Calculations on Mo4Pd4AgAu3 (C2) with r2SCAN meta-GGA yield a DOS within ~0.4 eV of EF of 0.750 states/eV per atom. Calculations on the hafnium tantalum nitride Hf2Ta3N4 (P-3m1, trigonal) with PET-OMat-S (machine-learned potential) (remark: without LO-TO splitting) yield an ω_max(Γ) of 547 1/cm. Calculations on PtZrSSe3 (Cm, monoclinic) with RPA@r2SCAN yield an E_f of -0.96 eV/atom. With r2SCAN meta-GGA, we obtain for MgCdHgSe3 (C2221) a bulk modulus of 50 GPa.